We ran DFT (r2SCAN) on the (0001) Ga2Mn2Si surface (space group P-3m1) (film thickness 5.0 Å) and found that its E_surf is 1.42 J/m2.

When the (101) surface of Rh3Si (space group I4/mcm) (6.5 Å film) is calculated with HSEsol (remark: doubtful: it includes the strain energy of another functional's geometry), the E_surf is 2.35 J/m2.

When the (11-20) Li2N2U surface (space group P-3m1) (film thickness 3.4 Å) is calculated with DFT (PBEsol), the E_surf is 1.17 J/m2.

When the (100) CNNb2 surface (space group Imm2) (film thickness 6.0 Å) is calculated with DFT (PBEsol), the E_surf is 3.03 J/m2.